Calculated properties

HSE06 on r²SCAN geometries gives a Zn atom (bonded to 4 O; 3.94 Å from the defect) at interstitial H (charge -1; as H on metal; nearest metals Zn at 1.7 Å, Zn at 1.8 Å, Zn at 1.9 Å, Zn at 2.6 Å and Zn at 3.3 Å) in amorphous gallium-zinc oxide (1:2 Ga:Zn) (remark: such values missed their lab check; a learned potential made the glass; usually not the lowest form at this charge) a ⁶⁷Zn quadrupole coupling constant (C_Q) of 26.8 MHz.

binary-encounter-Bethe (BEB) theory on G0W0 levels//ωB97X-D3(BJ) gives gaseous Ga(EtCp)Me2 (name: (ethylcyclopentadienyl)dimethylgallium) (remark: not checked against measurements) an electron energy at the ionization cross section maximum of 71 eV.

ωB97M-V/C-PCM//B3LYP-D4 predicts that F⁻-induced Ge-Ge bond breaking in GeH₂(GeH₃)-GeH₃ (a germanium cluster model) in water (1 further explicit water, etchant at 1 mol/L, direct path with no adduct) (remark: this method missed its lab check; with so few waters the barrier may be far off; ωB97M-V's barriers for Ge and SiGe are far above those from measured etch rates) has a largest free energy barrier at 25 °C measured from the reactants or any preceding minimum of 112.3 kJ/mol and a common logarithm of the transition-state theory (TST) rate per bond per second in 1 molar etchant at 25 °C of -6.9.

HSE06 on r²SCAN geometries gives a Zn atom (bonded to 4 O; 2.95 Å from the defect) at an O vacancy holding one H (charge +1; as H on metal; the missing O was bonded to 2 In and 1 Zn; nearest metals Zn at 2.0 Å, In at 2.1 Å, In at 2.5 Å, Zn at 2.8 Å and Zn at 3.2 Å) in amorphous In-Zn oxide (In:Zn = 1:5) (remark: such values missed their lab check; a learned potential made the glass) a ⁶⁷Zn quadrupole coupling constant (C_Q) of 35.4 MHz.